First-principles data

Formula  Space group  Theory  Result
KNp<sub>3</sub>O<sub>9</sub>  Pm, No. 6  r2SCAN  electron effective mass m<sub>n</sub>* (density of states) 2.6 m_0; effective density of states in the conduction band at room temperature 1e+20 per cm³; spacing of the two lowest conduction bands in the spin channel of the CBM 0.04 eV; energy of the opposite-spin conduction band minimum above the CBM 0.13 eV; hole effective mass 4.1 m_0; density-of-states mass m<sub>d</sub>* for holes 4.1 m_0
Mn<sub>2</sub>O<sub>4</sub>Sc  Imma, No. 74  r2SCAN+U  electron effective mass m<sub>n</sub>* (density of states) 3.1 m_0; effective density of states in the conduction band at room temperature 1.4e+20 per cm³; spacing of the two lowest conduction bands in the spin channel of the CBM 2.12 eV; hole effective mass 3.6 m_0; density-of-states mass m<sub>d</sub>* for holes 6.1 m_0; effective valence band density of states (300 K) 3.7e+20 per cm³
RbU(BO3)2  R-3  r2SCAN+U  electron effective mass m<sub>n</sub>* (density of states) 2.5 m_0; effective density of states in the conduction band at room temperature 9.8e+19 per cm³; spacing of the two lowest conduction bands in the spin channel of the CBM 0.13 eV; density-of-states mass m<sub>d</sub>* for holes 35 m_0; effective valence band density of states (300 K) 5.3e+21 per cm³; VB1–VB2 splitting in the spin channel of the VBM 0.53 eV
Cs2RbPaO4  P2/m  r2SCAN  electron effective mass m<sub>n</sub>* (density of states) 0.67 m_0; effective density of states in the conduction band at room temperature 1.4e+19 per cm³; splitting between the lowest and second-lowest conduction bands 0.62 eV; hole effective mass 2.2 m_0; density-of-states mass m<sub>d</sub>* for holes 2.8 m_0; effective valence band density of states (300 K) 1.2e+20 per cm³
ordered Sr<sub>0.5</sub>Ca<sub>0.5</sub>GeN<sub>2</sub>  I-4, No. 82  r2SCAN  electron effective mass m<sub>n</sub>* (density of states) 0.32 m_0; effective density of states in the conduction band at room temperature 4.5e+18 per cm³; splitting between the lowest and second-lowest conduction bands 0.97 eV; hole effective mass 1.2 m_0; density-of-states mass m<sub>d</sub>* for holes 1.5 m_0; effective valence band density of states (300 K) 4.8e+19 per cm³
ordered PbZr<sub>0.4</sub>Ti<sub>0.6</sub>O<sub>3</sub>  Pmm2, No. 25  r2SCAN  electron effective mass m<sub>n</sub>* (density of states) 5.4 m_0; effective density of states in the conduction band at room temperature 3.1e+20 per cm³; splitting between the lowest and second-lowest conduction bands 0.36 eV; hole effective mass 0.62 m_0; density-of-states mass m<sub>d</sub>* for holes 0.79 m_0; effective valence band density of states (300 K) 1.8e+19 per cm³
Co<sub>3</sub>Li<sub>5</sub>O<sub>8</sub>  P1, No. 1  r2SCAN+U  electron effective mass m<sub>n</sub>* (density of states) 21 m_0; effective density of states in the conduction band at room temperature 2.3e+21 per cm³; spacing of the two lowest conduction bands in the spin channel of the CBM 0.16 eV; hole effective mass 15 m_0; density-of-states mass m<sub>d</sub>* for holes 16 m_0; effective valence band density of states (300 K) 1.7e+21 per cm³
BiF<sub>5</sub>Sn  C2/c, No. 15  r2SCAN  electron effective mass m<sub>n</sub>* (density of states) 1.8 m_0; effective density of states in the conduction band at room temperature 6.1e+19 per cm³; splitting between the lowest and second-lowest conduction bands 0.37 eV; hole effective mass 1.3 m_0; density-of-states mass m<sub>d</sub>* for holes 4.4 m_0; effective valence band density of states (300 K) 2.3e+20 per cm³
GdS<sub>4</sub>SiTl  P2<sub>1</sub>, No. 4  r2SCAN+rVV10  electron effective mass m<sub>n</sub>* (density of states) 9.9 m_0; effective density of states in the conduction band at room temperature 7.8e+20 per cm³; spacing of the two lowest conduction bands in the spin channel of the CBM 0.01 eV; hole effective mass 1.3 m_0; density-of-states mass m<sub>d</sub>* for holes 2.8 m_0; effective valence band density of states (300 K) 1.2e+20 per cm³
Br<sub>8</sub>NpPb<sub>2</sub>Tl  P2/m, No. 10  r2SCAN+rVV10  electron effective mass m<sub>n</sub>* (density of states) 5.9 m_0; effective density of states in the conduction band at room temperature 3.6e+20 per cm³; spacing of the two lowest conduction bands in the spin channel of the CBM 0.07 eV; energy of the opposite-spin conduction band minimum above the CBM 0.21 eV; hole effective mass 13 m_0; density-of-states mass m<sub>d</sub>* for holes 8.6 m_0
CuF<sub>8</sub>H<sub>2</sub>Sr  P-1, No. 2  r2SCAN  electron effective mass m<sub>n</sub>* (density of states) 17 m_0; effective density of states in the conduction band at room temperature 1.7e+21 per cm³; spacing of the two lowest conduction bands in the spin channel of the CBM 0.54 eV; density-of-states mass m<sub>d</sub>* for holes 22 m_0; effective valence band density of states (300 K) 2.6e+21 per cm³; VB1–VB2 splitting in the spin channel of the VBM 0.52 eV
Ba<sub>6</sub>Cr<sub>2</sub>Na<sub>2</sub>O<sub>17</sub>Ru<sub>2</sub>  P6<sub>3</sub>/mmc, No. 194  r2SCAN  electron effective mass m<sub>n</sub>* (density of states) 6.6 m_0; effective density of states in the conduction band at room temperature 4.3e+20 per cm³; spacing of the two lowest conduction bands in the spin channel of the CBM 0.00 eV; hole effective mass 15 m_0; density-of-states mass m<sub>d</sub>* for holes 9.9 m_0; effective valence band density of states (300 K) 7.8e+20 per cm³
C<sub>10</sub>H<sub>12</sub>F<sub>6</sub>O<sub>6</sub>  P2<sub>1</sub>/c, No. 14  r2SCAN+rVV10  electron effective mass m<sub>n</sub>* (density of states) 13 m_0; effective density of states in the conduction band at room temperature 1.1e+21 per cm³; splitting between the lowest and second-lowest conduction bands 0.00 eV; hole effective mass 43 m_0; density-of-states mass m<sub>d</sub>* for holes 20 m_0; effective valence band density of states (300 K) 2.3e+21 per cm³
bridgmanite (MgSiO3)  Pnma  r2SCAN  electron effective mass m<sub>n</sub>* (density of states) 0.45 m_0; effective density of states in the conduction band at room temperature 7.5e+18 per cm³; splitting between the lowest and second-lowest conduction bands 2.28 eV; hole effective mass 2.1 m_0; density-of-states mass m<sub>d</sub>* for holes 4.4 m_0; effective valence band density of states (300 K) 2.3e+20 per cm³
CaK<sub>2</sub>Nb<sub>2</sub>O<sub>7</sub>  I4/mmm, No. 139  r2SCAN  electron effective mass m<sub>n</sub>* (density of states) 1.2 m_0; effective density of states in the conduction band at room temperature 3.2e+19 per cm³; splitting between the lowest and second-lowest conduction bands 0.08 eV; hole effective mass 3.7 m_0; density-of-states mass m<sub>d</sub>* for holes 8.6 m_0; effective valence band density of states (300 K) 6.4e+20 per cm³
C<sub>34</sub>H<sub>22</sub>N<sub>2</sub>S<sub>6</sub>  P-1, No. 2  r2SCAN+rVV10  electron effective mass m<sub>n</sub>* (density of states) 5.2 m_0; effective density of states in the conduction band at room temperature 3e+20 per cm³; splitting between the lowest and second-lowest conduction bands 1.84 eV; hole effective mass 2.5 m_0; density-of-states mass m<sub>d</sub>* for holes 2.9 m_0; effective valence band density of states (300 K) 1.3e+20 per cm³
O<sub>6</sub>Si<sub>2</sub>VZn  C2/c, No. 15  r2SCAN+U  electron effective mass m<sub>n</sub>* (density of states) 0.50 m_0; effective density of states in the conduction band at room temperature 8.8e+18 per cm³; spacing of the two lowest conduction bands in the spin channel of the CBM 2.11 eV; hole effective mass 28 m_0; density-of-states mass m<sub>d</sub>* for holes 17 m_0; effective valence band density of states (300 K) 1.7e+21 per cm³
Ba<sub>2</sub>GaO<sub>6</sub>Sb  Fm-3m, No. 225  r2SCAN  electron effective mass m<sub>n</sub>* (density of states) 0.18 m_0; effective density of states in the conduction band at room temperature 1.9e+18 per cm³; splitting between the lowest and second-lowest conduction bands 4.57 eV; hole effective mass 1.9 m_0; density-of-states mass m<sub>d</sub>* for holes 6.4 m_0; effective valence band density of states (300 K) 4.1e+20 per cm³
C<sub>8</sub>H<sub>6</sub>Mn<sub>2</sub>O<sub>6</sub>S<sub>3</sub>  P2<sub>1</sub>/m, No. 11  r2SCAN+rVV10  electron effective mass m<sub>n</sub>* (density of states) 6.4 m_0; effective density of states in the conduction band at room temperature 4.1e+20 per cm³; splitting between the lowest and second-lowest conduction bands 0.44 eV; density-of-states mass m<sub>d</sub>* for holes 20 m_0; effective valence band density of states (300 K) 2.3e+21 per cm³; ΔE(VB1–VB2) 0.00 eV
B<sub>5</sub>CoO<sub>10</sub>Sm  P2<sub>1</sub>/c, No. 14  r2SCAN+U  electron effective mass m<sub>n</sub>* (density of states) 26 m_0; effective density of states in the conduction band at room temperature 3.4e+21 per cm³; spacing of the two lowest conduction bands in the spin channel of the CBM 0.00 eV; energy of the opposite-spin conduction band minimum above the CBM 1.97 eV; hole effective mass 32 m_0; density-of-states mass m<sub>d</sub>* for holes 9.9 m_0
LuRbS<sub>3</sub>Zn  Cmcm, No. 63  r2SCAN+rVV10  electron effective mass m<sub>n</sub>* (density of states) 0.77 m_0; effective density of states in the conduction band at room temperature 1.7e+19 per cm³; splitting between the lowest and second-lowest conduction bands 0.34 eV; hole effective mass 0.79 m_0; density-of-states mass m<sub>d</sub>* for holes 1.4 m_0; effective valence band density of states (300 K) 4e+19 per cm³
O<sub>6</sub>TiWZn<sub>2</sub>  R3, No. 146  r2SCAN+U  electron effective mass m<sub>n</sub>* (density of states) 3.3 m_0; effective density of states in the conduction band at room temperature 1.5e+20 per cm³; spacing of the two lowest conduction bands in the spin channel of the CBM 0.26 eV; hole effective mass 2.5 m_0; density-of-states mass m<sub>d</sub>* for holes 5.2 m_0; effective valence band density of states (300 K) 2.9e+20 per cm³
double perovskite BiCl<sub>6</sub>Cs<sub>2</sub>Cu  -  r2SCAN+rVV10  electron effective mass m<sub>n</sub>* (density of states) 1.0 m_0; effective density of states in the conduction band at room temperature 2.6e+19 per cm³; splitting between the lowest and second-lowest conduction bands 1.76 eV; hole effective mass 0.58 m_0; density-of-states mass m<sub>d</sub>* for holes 1.6 m_0; effective valence band density of states (300 K) 5.1e+19 per cm³
AgBr<sub>6</sub>LiMn<sub>2</sub>  R3, No. 146  r2SCAN+U+rVV10  electron effective mass m<sub>n</sub>* (density of states) 0.30 m_0; effective density of states in the conduction band at room temperature 4.2e+18 per cm³; spacing of the two lowest conduction bands in the spin channel of the CBM 0.44 eV; energy of the opposite-spin conduction band minimum above the CBM 0.01 eV; hole effective mass 3.7 m_0; density-of-states mass m<sub>d</sub>* for holes 3.4 m_0